crystal	space group	case	functional	remark	result
MgAl2O4 spinel	Fd-3m	W on Al's site, in the growth that favours it most, with chemical potentials relative to the elements of 0 eV for W and -3.42 eV for Al	r2SCAN with HSE06 band edges	an unsure finite-size correction; not checked against measurements	formation energy in the +3 charge state with the Fermi level at the valence band maximum -6.40 eV
clean monoclinic ZrO2(-111) slab	-	Si atom (in Cl3Si; bonded to 3 Cl, and to Zr of the surface) of the adsorbed product of the step SiCl3* → SiCl2* + Cl* (earlier: Si2Cl6 dissociates at its bond to SiCl3; SiCl3 = trichlorosilyl), coverage 0.75 × 10¹⁴ cm⁻²	PBEsol ΔSCF on r2SCAN+rVV10 geometries	its lab check passed, but had no case like this; the product may have lower forms	Si 2p3/2 core ionization energy (relative to the vacuum level of the surface with no adsorbate, calibrated using one experimental peak) 106.39 eV
tantalum nitride (TaN)	#187	substitutional Y on the Ta site (Y_{Ta})	optB86b-vdW on r2SCAN geometries	not checked against measurements	heat of solution of yttrium (references: bulk Y and bulk Ta) 1.42 eV
clean C54 TiSi2(001) surface	-	N atom (in C6H18HfN3; bonded to 2 C and Hf) of reacted HfCp(NMe2)3 (split into C6H18HfN3 (on Si and Ti) and C5H5 (on Ti)), coverage 0.64 × 10¹⁴ cm⁻²	PBEsol ΔSCF on r2SCAN+rVV10 geometries	its lab check passed, but had no case like this; the thin slab distorts; the surface is metastable, as it has a lower form; other products may be lower; the hole is probably overscreened in this small cell; a charge-transfer final state, so the main line may lie higher	N 1s binding energy (referenced to the Fermi level, calibrated to one measured line) 398.27 eV
vacant O site near the interface of orthorhombic-phase HfO2(100) on amorphous SiO2	-	5.0 Å into the amorphous SiO2 from interface 1, total charge 0, reaction: Si-Si + H2O → Si-OH + H-Si	r²SCAN	one path at one site in one model; may include a change elsewhere in the stack; the products have a lower arrangement; the start differs between HSE06 and r2SCAN; only H's modes are counted, with one too many at the saddle; not checked against measurements	zero-point energy of the transition state minus that of the reactant state, with hydrogen -0.069 eV; ZPE correction to E_a,fwd with D in place of H -0.049 eV; ZPVE correction to the reverse reaction barrier with H -0.001 eV; zero-point energy correction to the reverse barrier for deuterium 0.000 eV; zero-point energy correction to the reaction energy, with hydrogen -0.069 eV; ZPE(final state) − ZPE(initial state), D isotope -0.048 eV
bare Pt(111)	-	Si atom (bonded to 2 N and 2 C) of intact adsorbed SiMe2(NMe2)2, coverage 0.94 per nm²	r2SCAN+rVV10	-	d(Si–N) 1.81 Å; shortest Si–C bond length 1.85 Å; Si-C bond length (max) 1.87 Å; height along the surface normal, measured from the adsorbate-free slab's topmost heavy atom 3.2 Å
diffusion of the interstitial B along the (103)[010] symmetric tilt grain boundary in C11b WSi2	-	-	GGA-PBEsol	not checked against measurements	migration barrier along [010] 2.89 eV; migration barrier along [-301] 3.12 eV; minimum migration barrier over directions, relative to the bulk value 1.35 eV; migration barrier in the easiest direction minus the bulk's, plus the segregation energy -0.16 eV
dehydrated amorphous SiO2 with strained, exposed Si sites and 1.4 free OH/nm²	-	C atom (bonded to H and 2 C, and to Si of the surface) of intact adsorbed MgCp2, coverage 0.69 × 10¹⁴ cm⁻²	r2SCAN+rVV10	one small patch, and a learned potential made the glass; the surface is metastable, as it has a lower form; partly dissociated, with a bond stretched by over 18%; at best metastable, as a reacted form is lower	d(C–H) 1.10 Å; C-C bond distance 1.48 Å; C–Si(surf) bond length 1.95 Å; height along the surface normal, measured from the adsorbate-free slab's topmost heavy atom 0.2 Å
amorphous Al2O3 with 7.2 OH per nm²	-	C atom (in a molecule with no bond to the surface; bonded to 2 H and 2 C; one of 2 alike) of intact adsorbed (benzene)(1,3-cyclohexadiene)ruthenium, coverage 0.90 per nm²	r2SCAN ΔSCF on r2SCAN+rVV10 geometries	not checked against measurements; one small patch, and a learned potential made the glass; the surface is metastable, as it has a lower form	core-level C 1s binding-energy shift (relative to C bonded to 2 H and 2 C in gaseous Ru(C6H6)(chd)) -0.45 eV; initial-state part of the C 1s shift (relative to C bonded to 2 H and 2 C in gaseous Ru(C6H6)(chd)) 0.21 eV; final-state (screening) part of the C 1s shift (relative to C bonded to 2 H and 2 C in gaseous Ru(C6H6)(chd)) -0.66 eV
fifth intermediate in the aqueous cleavage of the Si-N bond of Si(NH2)2(OH)-NHSiH3 (a cluster model of silicon nitride) by H3PO4	-	4 further explicit waters, etchant at 1 mol/L, associative path; at this point: adduct	ωB97M-V/SMD//B3LYP-D4	-	Wiberg index of the scissile Si–N bond to the leaving group 0.44; IAO-derived charge of the silicon center 1.76 e; leaving-nitrogen IAO charge -0.93 e
oxidation of the Ge–Si bond in the SiGe cluster model GeHF2-SiH3 by H2O2 in aqueous solution	-	stepwise oxidation mechanism, 3 additional explicit waters, etchant concentration 1 mol/L	LC-ωPBE-D3(BJ)/SMD//B3LYP-D4	this method missed its lab check; the change with temperature is unreliable; ωB97M-V's barriers for Ge and SiGe are far above those from measured etch rates	log₁₀(k_TST/s⁻¹) per bond (80 °C, [etchant] = 1 M) -4.8
zincblende SiGe	-	vanadium interstitial, an ordered alloy, charge +2, spin 3/2, about Td symmetry, nucleus: V with 4 Si at 2.51 Å and 6 Ge at 2.81 to 2.82 Å, part of the defect and with the most spin	DD-PBE0 on HSE06 geometries	not checked against measurements	⁵¹V quadrupolar coupling constant 0.00 MHz